aqueous-phase Si-N cleavage by HF + AcOH in SiF3-NHSiH3 (SiN cluster model) (associative mechanism, 3 additional explicit waters, preformed etchant complex at 1 mol/L) was studied in r2SCAN-D4/SMD//B3LYP-D4 (remark: this method missed its lab check), where its G(INT3, adduct) − G(separated reactants) at 25 °C equals -55.0 kJ/mol, its ΔG(TS4) vs. separated reactants (Si-N breaks, H transfer, 25 °C) equals -18.1 kJ/mol and its Gibbs free energy change from the separated reactants to the product complex at 25 °C equals -65.8 kJ/mol.

Within HSE06 on r2SCAN geometries, an O atom (bonded to 1 In and 2 Ga; 3.74 Å from the defect) at interstitial H (charge +1; as a hydroxyl; nearest metals Ga at 2.3 Å, Zn at 2.6 Å, In at 2.8 Å, In at 2.9 Å and In at 3.0 Å) in amorphous InGaZnO4 (remark: such values missed their lab check; a learned potential made the glass; includes a lasting rearrangement of the glass) is found to have a ¹⁷O quadrupolar coupling constant C_Q of 5.81 MHz.

The reaction Cl(g) → Cl(surface) on Ir(111), with a quarter layer of O in fcc hollows (2×2), after adsorbing 7.9 Cl per nm² (1.02 nm² cell) was studied in RPBE//r2SCAN+rVV10 (remark: r2SCAN+rVV10 missed its lab check), where its mean differential reaction energy over the range from zero to this coverage equals -1.86 eV.

Within PBE0-D3(BJ), gaseous Zn(iPrCp)2 is found to have a shortest Zn-C bond length (center to ligand) of 1.980 Å, a longest Zn–C distance from central atom to ligand of 3.354 Å, an IAO atomic charge at the Zn centre of 1.46 e and a Bader partial charge on the Zn centre of 0.96 e.